LDA predicts that ZrTi₂S₃Se₃ [#156] (remark: doubtful: it includes the strain energy of another functional's geometry) has a heat of formation of -1.35 eV per atom.
PBEsol gives half-Heusler TiCoAs [F-43m] a heat of formation of -0.88 eV per atom.
HSE06 gives Ni2Ta4S7O5 [Amm2] (remark: doubtful) a heat of formation of -1.47 eV per atom.
vdW-DF2 predicts that Ba2GaO4 [I4/mmm] has a heat of formation of -2.46 eV per atom.
LDA gives LiTlSSe [Cc] (remark: doubtful: it includes the strain energy of another functional's geometry) a heat of formation of -0.66 eV per atom.
r²SCAN predicts that Ba2Sr2CaO5 [Cm] has a heat of formation of -2.88 eV per atom.
HSE06 gives ordered Hf₀.₅Zr₀.₅Sb₀.₅P₀.₅ [#160] (remark: doubtful: it includes the strain energy of another functional's geometry) a heat of formation of -1.19 eV per atom.
LDA predicts that Ti₃Zn₂Ga [#123] has a heat of formation of -0.34 eV per atom.
HSE06 predicts that RuPdNi₂Si₈ [#123] has a heat of formation of -0.38 eV per atom.
r²SCAN predicts that ordered Cs₀.₅Na₀.₅MgAs [#99] has a heat of formation of -0.78 eV per atom.
r2SCAN+rVV10 gives HfTaSi₂C₄ [#156] a heat of formation of -0.14 eV per atom.
HSE06 predicts that Ta₂W₃CN₄ [#156] has a heat of formation of -0.59 eV per atom.
In the lab, Pt3Si (phase not stated) shows a formation enthalpy of -211 kJ/mol (298 K). OFR2 predicts that Pt3Si [Pm-3m] has a heat of formation of -0.30 eV per atom.
r2SCAN+D4 predicts that Cs₆OTe₂ [#164] has a heat of formation of -1.24 eV per atom.
AM05 gives ordered Zn₀.₇₅Hg₀.₂₅Te [#160] (remark: doubtful: it includes the strain energy of another functional's geometry) a heat of formation of -0.34 eV per atom.
r2SCAN+D3(BJ) gives TaSnS₂Se₂ [#156] a heat of formation of -0.61 eV per atom.
r²SCAN gives SrCuInSe₃ [#11] a heat of formation of -1.11 eV per atom.
r²SCAN predicts that ordered Hg₀.₂₅Cd₀.₇₅Se₀.₂₅Te₀.₇₅ [#156] has a heat of formation of -0.51 eV per atom.
rev-vdW-DF2 gives LiGaSeS [#24] a heat of formation of -1.02 eV per atom.
SevenNet-0 (machine-learned potential) predicts that CsCO₃ [#167] has a heat of formation of -1.48 eV per atom.
PBEsol gives CaAg₂As₂ [#139] a heat of formation of -0.41 eV per atom.
LAK gives MoGeSi [#22] a heat of formation of -0.07 eV per atom.
BLYP predicts that Ta₃PtB₄ [#47] (remark: doubtful: it includes the strain energy of another functional's geometry) has a heat of formation of -0.58 eV per atom.
TPSS gives ordered Na₂Se₀.₂₅S₀.₇₅ [#221] a heat of formation of -1.13 eV per atom.